compound; space group; functional; remark; net magnetic moment [μB per atom]
La₂Rh₄Zn₃; R3̄m; r2SCAN; -; 0.00
MnH₆C₂P₂O₆; P1̄; r2SCAN; the magnetic order is undecided; 0.29
HoAlO₃; Pm3̄m; r2SCAN; 4f moments left out; 0.00
Dy2Pd2Ga; C2/c; r2SCAN; 4f moments left out; 0.00
chalcopyrite MgGeAs₂; -; HSE06; -; 0.00
ordered Mg₀.₇₅Zn₀.₂₅Te; I4̄2m; HSEsol; -; 0.00
MgMo₂O₇; Pa3̄; r²SCAN+U; -; 0.00
ordered Mg₀.₇₅Cd₀.₂₅S; P4̄3m; r²SCAN+rVV10; -; 0.00
Hf₈ON₂; C2/m; r2SCAN; -; 0.00
MgHgSeS; P3m1; r2SCAN; -; 0.00
sulvanite-type Cu3TaSe4; P-43m; r²SCAN+rVV10; -; 0.00
PdAg₃; I4/mmm; r2SCAN; -; 0.00
MgV₈O₂₀; Pm; r²SCAN+rVV10; the magnetic order is undecided; 0.07
MnCo2In4; P4/mmm; r2SCAN; -; 0.00
CrOF₃; P4₁; r²SCAN+U; -; 0.20
SrCaTi₂O₆; Cmcm; r²SCAN+rVV10; -; 0.00